A palladium-for-nickel substitution in L12 Ni3In (site fraction 1/24) was studied in DFT (r2SCAN), where its unit-cell edge length a equals 3.714 angstrom, its avg. dopant–NN distance (12 neighbors) equals 2.675 angstrom and its volumetric strain based on volume per atom equals 1.244 %.

Within DFT (r2SCAN), an yttrium-for-zirconium substitution in In1 Sb2 Zr1 [No. 38] (site fraction 1/6) is found to have a unit-cell edge length a of 4.355 angstrom, a unit cell dimension b of 4.040 angstrom, a c-axis lattice parameter of 11.61 angstrom, an avg. dopant–NN distance (9 neighbors) of 3.210 angstrom and a volumetric strain based on volume per atom of 1.702 %.

Within DFT (r2SCAN), a silver-for-copper substitution (site 1 of 4) in Cu9 Sb1 Sn2 [No. 12] (site fraction 1/36) is found to have a unit-cell edge length a of 5.484 angstrom, a unit cell dimension b of 5.482 angstrom, a c-axis lattice parameter of 11.74 angstrom, an avg. dopant–NN distance (12 neighbors) of 2.784 angstrom and a volumetric strain based on volume per atom of 0.984 %.

A gallium-for-gold substitution in Au1 In1 Rh2 [No. 123] (doped with 25% gallium) was studied in DFT (r2SCAN), where its unit-cell edge length a equals 4.408 angstrom, its c-axis lattice parameter equals 3.263 angstrom, its avg. dopant–NN distance (8 neighbors) equals 2.610 angstrom and its volumetric strain based on volume per atom equals -1.312 %.